crystal, case, theory, remark, result
unmodified ZrO2(001) in the monoclinic phase, "ordered monolayer of the phosphonic acid C6H7O3P (R-PO(OH)2 → RPO3H* + H*, R = phenyl, H* on a surface anion), molecular coverage 2.48 nm⁻², 2 per periodic cell", optB88-vdW on rev-vdW-DF2 geometries, "this kind of calculation missed its lab check; such changes were mostly too negative; the surface may rebuild to a lower form; protons moved, so the layer isn't quite the equation's product; includes a rearrangement of the surface", "change in work function on coating (the step in the vacuum level, with no band bending) -2.00 eV"
"Si0.5Ge0.5(100)-(2×1) with one H on each dimer atom, then O added at 13.1 per nm²", "recoil ejection of OH from the surface, OH launched as a whole along the outward normal, its O having 1 bond to surface Si and lying 0.26 Å below the outermost atom, 1.22 nm² surface cell, T = 0 K", PBEsol on r²SCAN geometries, not checked against measurements, frozen-atom removal energy (to take neutral OH far away with every atom frozen) 6.14 eV